clean TiN(100), Ga atom (bonded to 3 C, and to N of the surface) of intact adsorbed GaMe3, coverage = 0.86/nm2
functional: r²SCAN ΔSCF on r²SCAN+rVV10 geometries
remark: not checked against measurements
initial-state part of the Ga 2p3/2 shift (relative to Ga bonded to 3 C in gaseous GaMe3, after adding the adsorbate-free surface's work function): -0.67 eV